[HSE06 hybrid DFT] CsBiSSe (R3m), +0.8% biaxial strain in the (0001) plane: cell parameter a = 4.292 angstrom, c = 24.53 angstrom, volumetric mass density = 5.765 g/cc, average distance from each atom to its closest neighbor = 3.054 angstrom, minimum distance from Cs to its nearest neighbors = 3.480 angstrom, maximum distance from Cs to its first-shell neighbors = 3.614 angstrom
[rev-vdW-DF2] W2V2STe7 (P3m1), -1% biaxial strain in the (0001) plane: electronic DOS in a window of about ±0.4 eV centered on the Fermi energy = 0.466 states/eV per atom, spin polarisation of the electronic states near the Fermi level = -4.91 %, maximum site-projected spin moment = 0.798 Bohr magnetons, strain energy Es = 2.381 meV atom⁻¹, mean in-plane stress σ∥ (positive = tensile) = -1.467 GPa
[WC] CsHBr2 (I4/mcm): elastic constant C33 = 16.95 GPa, elastic constant C44 = 5.26 GPa, VRH Poisson's ratio = 0.304, aggregate compressional wave velocity VP = 2.297 km s⁻¹, transverse wave speed cT in a polycrystalline solid = 1.218 km s⁻¹, Debye temperature (elastic) = 126.1 K
[DFT (PBEsol)] M-type LuTaO4 (C2/c), -1% biaxial strain in the (100) plane: electron effective mass m* = 1.49 m₀
[optPBE-vdW] IrInF6 (R-3m, no. 166) (remark: doubtful: it relaxed to a cell whose proportions differ from the given one's by over 8%): average volume per atom = 17.3 A^3/atom
[MACE-MPA-0 (machine-learned potential)] CuAl3P2Se2 (P-4m2): average volume per atom = 21.5 A^3/atom
[AM05] Zr4NiGaN2 (P-6m2, no. 187): electronic DOS in a window of about ±0.2 eV centered on the Fermi energy = 0.693 states/eV per atom
[r2SCAN meta-GGA] Au6Al (R-3, no. 148), P = 15 GPa: optical reflectivity at a wavelength of 589 nm = 78.65 %, imaginary part of the refractive index at 589 nm = 3.604, index of refraction n for 193 nm light = 1.698, imaginary part of the refractive index at 193 nm = 1.433
[SOGGA] In6Ag2Ga (P-3m1, no. 164), keeping the Mg6Ag2Ga lattice: electronic DOS in a window of about ±0.2 eV centered on the Fermi energy = 0.337 states/eV per atom
[rev-vdW-DF2] HfTeSe4 (C2/m): E_f = -0.66 eV/atom
[EAM (force field)] TaMo7 (P4/mmm, no. 123): average volume per atom = 15.8 A^3/atom
[DFT (PBEsol)] Ba4Mg3Li (P4/mmm, no. 123): lowest Γ-point phonon frequency excluding acoustic modes (imaginary reported as negative) = 34.87 cm^-1